DFT results

| compound | space group | system | theory | remark | result |
|---|---|---|---|---|---|
| rutile SnO2 | P42/mnm | Ta on Sn's site next to Zn on Sn's site, charge 0, spin 1/2, about Cs symmetry | PBEsol on HSE06 geometries | - | net unpaired spin on all oxygen atoms combined 1.03 electrons; net unpaired spin on all tin atoms combined -0.03 electrons; net unpaired spin on all tantalum atoms combined 0.00 electrons; net unpaired spin on all zinc atoms combined 0.00 electrons |
| monoclinic zirconium oxide | - | Os$_\text{Zr}$, q = +2, S = 1, approximate C1 symmetry | r2SCAN on HSE06 geometries | - | net unpaired spin on all oxygen atoms combined 0.70 electrons; net unpaired spin on all osmium atoms combined 1.27 electrons; net unpaired spin on all zirconium atoms combined 0.03 electrons |
| cubic yttrium(III) oxide | - | Zr$_\text{Y}$-O$_\text{i}$ complex, net charge 0, electron spin 1/2, host Y site with 6 bonds to O averaging 2.28 Å, symmetry close to C1 | PBEsol on HSE06 geometries | this charge is never the stable one | net unpaired spin on all oxygen atoms combined 1.00 electrons; net unpaired spin on all yttrium atoms combined 0.01 electrons; net unpaired spin on all zirconium atoms combined -0.01 electrons |
| zinc(II) oxide | - | Os$_\text{Zn}$, q = +1, S = 3/2, approximate Cs symmetry | r2SCAN on HSE06 geometries | the ground state is unsure | net unpaired spin on all oxygen atoms combined 0.75 electrons; net unpaired spin on all osmium atoms combined 2.10 electrons; net unpaired spin on all zinc atoms combined 0.14 electrons |